When the reaction SiH2Cl2(g) → SiHCl2* + H* (dissociative adsorption) at the two atoms of one dimer (bare Si and bare Si) on bromine-passivated (2×1) reconstruction of the silicon (001) surface, outside the reaction site (2.36 nm² supercell) is calculated with transition-state theory on RPBE//r²SCAN+rVV10 (remark: r2SCAN+rVV10 missed its lab check on barriers), the log10(rate/s⁻¹) per free site from the gas at 1 Torr, 400 °C is -4.5, the log10(rate/s⁻¹) per free site from the gas at 1 Torr, 600 °C is -3.2, the log10(rate/s⁻¹) per free site from the gas at 1 Torr, 800 °C is -2.3 and the log10(rate/s⁻¹) per free site from the gas at 1 Torr, 1000 °C is -1.7.

When the etch step (*O)3Si(OSi(CH3)3) + HF(g) → (*O)3SiF + Si(CH3)3(OH)(g) (HF replacing OSi(CH3)3) on SiO2 (amorphous) with 2.1 × 10¹⁴ OSiMe3/cm² and 2.1 × 10¹⁴ OH/cm² (reacting Si initially has O nearest neighbors at 1.59, 1.61, 1.65 and 1.65 Å and loses its bond to the one at 1.59 Å, 1.45 nm² cell) is calculated with transition-state theory on r²SCAN+rVV10 (remark: this method missed its lab check on barriers; one patch of a glass that a learned potential made; one site of one small amorphous model), the log10(r/s⁻¹) for barrier crossing per vacant site from the gas at 1 Torr and 25 °C is -7.1, the log10(r/s⁻¹) for barrier crossing per vacant site from the gas at 1 Torr and 250 °C is -2.9, the log10(r/s⁻¹) for barrier crossing per vacant site from the gas at 1 Torr and 600 °C is -0.6, the log₁₀ of the surface reaction rate constant k (s⁻¹) from the adsorbed state at 25 °C is -4.5, the log₁₀ of the surface reaction rate constant k (s⁻¹) from the adsorbed state at 250 °C is 2.9 and the log₁₀ of the surface reaction rate constant k (s⁻¹) from the adsorbed state at 600 °C is 6.9.